DFT results

Crystal  Case  Theory  Remark  Result
Si(001)-2×1 with all other surface sites capped by H  band of the umbrella of CH3 bonded to Ge (one mode per cell) at the reacting site after the step SiH3CH3(g) → SiH3* + CH3* (at the two atoms of one dimer (bare Ge and bare Ge)), 2.4 nm² surface cell  GGA-PBEsol  not checked against measurements; the product may have lower forms; rough, from few k-points  absolute IR intensity A per cell (E ∥ surface, both directions summed) 3.2 km/mol
amorphous SiO2 with 4.1 OH per nm²  band of the antisymmetric N-C stretch of CH3 bonded to N (mixed with the rock of CH3 bonded to N; one mode per cell) at the reacting site after the step O-H* + SiMe3(NMe2) → O-SiMe2(NMe2)* + CH4, 1.5 nm² cell  rev-vdW-DF2  not checked against measurements; one small patch, and a learned potential made the glass; the product may have lower forms  integrated IR absorption intensity per cell, polarised along the surface normal 11 km/mol
hydroxylated α-Al$_2$O$_3$(0001) surface with 15.3 bridging OH groups per nm²  band of the O-H stretch of weakly hydrogen-bonded OH bonded to two Al (3 modes per cell) at the reacting site after the step O-H* + HfCl4 → O-HfCl3* + HCl, 1.4 nm² surface cell  r2SCAN+rVV10  not checked against measurements; the product may have lower forms  integrated IR absorption intensity per cell, polarised along the surface normal 240 km/mol
hydroxylated wurtzite ZnO(0001), with 5.6 bridging OH per nm²  band of the Zn-O stretch of O bonded to Mo and Zn (mixed with the skeletal bend at Mo bonded to Cl and four O; one mode per cell) at the reacting site after the step O-H* + MoO2Cl2 → O-MoO2Cl* + HCl, 1.1 nm² cell  rev-vdW-DF2  not checked against measurements; the slab has an unscreened polarization field; the product may have lower forms  integrated IR absorption intensity per cell, polarised along the surface normal 13 km/mol
AlN(10-10), with one NH2 on each top Al and one H on each top N  band of the N-H stretch of weakly hydrogen-bonded NH bonded to three Al (one mode per cell) at the reacting site after the step N-H* + SiMe3(NMe2) → N-SiMe3* + HNMe2, 0.9 nm² cell  rev-vdW-DF2  not checked against measurements; the product may have lower forms  integrated IR absorption intensity per cell, polarised along the surface normal 9.0 km/mol
(OH + H)/Ge(100)-(2×1) with one pair on every dimer and all pairs oriented alike along the row  band of the twist of CH2 bonded to C and N (mixed with the wag of CH2 bonded to C and N; the higher in wavenumber of 2 such; one mode per cell) at the reacting site after the step O-H* + Hf(NEtMe)4 → O-Hf(NEtMe)3* + HNEtMe, 1.3 nm² surface cell  r2SCAN+rVV10  not checked against measurements; this method's intensities are noisy on Si and Ge, and weak ones by twofold or more; the product may have lower forms  integrated IR absorption intensity per cell, polarised along the surface normal 8.5 km/mol
hydroxylated monoclinic ZrO2(-111), with 4.5 bridging OH per nm²  band of the bend of OH bonded to two Zr (the lower in wavenumber of 2 such; 3 modes per cell), 1.3 nm² cell  GGA-PBEsol  not checked against measurements; rough, from few k-points  absolute IR intensity A per cell (E ∥ surface, both directions summed) 340 km/mol
(0001) face of beta-Si$_3$N$_4$ carrying 6.0 NH$_2$ sites and 6.0 NH sites per nm²  band of the antisymmetric N-H stretch of hydrogen-bonded NH2 bonded to Si (the lower in wavenumber of 2 such; 3 modes per cell) at the reacting site after the step N-MoF5* + N2H4 → N-MoF4(NHNH2)* + HF (earlier: MoF6 binds at N-H and loses F as HF; one surface proton had also moved), 1.5 nm² surface cell  r2SCAN+rVV10  not checked against measurements; the product may have lower forms  integrated IR absorption intensity per cell, polarised along the surface normal 34 km/mol
hydroxyl-terminated monoclinic HfO$_2$($\bar{1}$11) with 2.3 terminal and 2.3 bridged OH per nm²  band of the O-H stretch of OH bonded to Hf and Zn (one mode per cell) at the reacting site after the step O-H* + ZnEt2 → O-ZnEt* + C2H6, 1.3 nm² surface cell  GGA-PBEsol  not checked against measurements; the product may have lower forms  integrated IR absorption intensity per cell, polarised along the surface normal 4.9 km/mol
amorphous Si2N2O with 1.7 NH2, 3.4 OH and 3.4 NH per nm²  band of the O-H stretch of OH bonded to Si (the higher in wavenumber of 2 such; one mode per cell), 1.2 nm² cell  rev-vdW-DF2  not checked against measurements; one small patch, and a learned potential made the glass  integrated IR absorption intensity per cell, polarised along the surface normal 3.1 km/mol
clean Si0.75Ge0.25(001)-2×1  band of the bend of SiH bonded to two Cl and Si (the higher in wavenumber of 2 such; one mode per cell) at the reacting site after the step SiH2Cl2(g) → SiHCl2* + H* (at the two atoms of one dimer (bare Si and bare Si)), 2.4 nm² surface cell  GGA-PBEsol  not checked against measurements; the product may have lower forms; rough, from few k-points  absolute IR intensity A per cell (E ∥ surface, both directions summed) 52 km/mol